First-principles data

crystal	case	functional	remark	transition level above valence band of bixbyite In2O3 (0/-1) [eV]	transition level above valence band of bixbyite In2O3 (-1/-2) [eV]
interstitial O near the interface of amorphous Al2O3 on bixbyite In2O3(001)	0.4 Å into the amorphous Al2O3 from interface 2, bonded to 2 Al + 1 In at charge +2, bonded to 4 Al at charge -2	HISS	one site in one model; a metastable level in HSE06; the defect moves or rebonds away from this site; its depth differs with its charge; the same calculation in HSE06 missed its lab check	3.04	2.98